First-principles data

At the DFT (r2SCAN) level, a (2 1 1) slab of cadmium indium oxide CdIn$_{5}$O$_{8}$ in F$\bar{4}$3m shows a surface energy of 0.96 J/m².

At the DFT (r2SCAN) level, O$_{4}$Sb$_{2}$Zn(2 1 0) in P4$_{2}$/mbc shows a surface energy of 0.39 J/m².

At the r2SCAN+rVV10 level, a (10-11)-oriented TbAg3Te3 surface in R-3 shows a surface energy of 0.50 J/m².

At the DFT (r2SCAN) level, a (0 1 0) slab of strontium lanthanum indium oxide SrLaInO$_{4}$ in Pca2$_{1}$ shows a surface energy of 0.89 J/m².

According to r2SCAN+U, the (100) surface of FeTiSbO6 in P42nm has a surface energy of 1.19 J/m².

According to DFT (r2SCAN), trirutile O$_{6}$V$_{2}$W(2 1 0) has a surface energy of 1.19 J/m².

According to DFT (r2SCAN), the (023) surface of CdTi2O5 in Cmcm has a surface energy of 0.77 J/m².

According to r2SCAN+rVV10, a (10$\bar{1}$2) slab of Ba-Pt compound BaPt in P6$_{3}$/mmc has a surface energy of 0.87 J/m².

At the r2SCAN+rVV10 level, S$_{3}$SeW$_{2}$(11$\bar{2}$0) in P3m1 shows a surface energy of 2.14 J/m².

According to DFT (r2SCAN), a (1 1 0) slab of Mg-Pd-Sn compound MgPd$_{3}$Sn in C2/c has a surface energy of 1.20 J/m².

At the DFT (r2SCAN) level, the (0001) surface of Lu6WO12 in R-3 shows a surface energy of 0.94 J/m².

At the DFT (r2SCAN) level, a (1 1 0) slab of Hf-V-Mo compound HfVMo in Imma shows a surface energy of 2.68 J/m².

According to DFT (r2SCAN), the (114) surface of Hf4MoIr3 in I4/mmm has a surface energy of 2.23 J/m².

At the r2SCAN+rVV10 level, α-N$_{4}$Si$_{3}$(21$\bar{3}$1) (remark: may be polar) shows a surface energy of 3.23 J/m². As measured, N4Si3 (phase not stated) has a mean surface energy of 1.8 J/m² (clean powder surface).

According to DFT (r2SCAN), a (1 0 0) slab of lanthanum cadmium oxide La$_{2}$CdO$_{4}$ in Fd$\bar{3}$m has a surface energy of 0.64 J/m².

According to r2SCAN+rVV10, CrB-type AlZr(0 2 1) has a surface energy of 2.12 J/m².